r2SCAN ΔSCF on r2SCAN+rVV10 geometries run on (2×2)-O/Ru(0001) (0.25 ML, hcp hollow), surface Ru atom (bonded to H and 9 Ru, and to Si of the adsorbate; 1.1 Å below the adsorbate-free surface's top heavy atom) beside reacted SiH3(NiPr2) (split into C6H14NSi (on O and Ru) and 3 × H (on Ru)), coverage 0.99 per nm² (remark: its lab check passed, but had no case like this; other products may be lower) finished: core-level Ru 3d5/2 binding energy (from the Fermi level, calibrated to one measured line) = 279.87 eV, core-level Ru 3d5/2 binding-energy shift (relative to the substrate's own line) = -0.13 eV, initial-state part of the Ru 3d5/2 shift (relative to the substrate's own line) = -0.26 eV, final-state (screening) part of the Ru 3d5/2 shift (relative to the substrate's own line) = 0.13 eV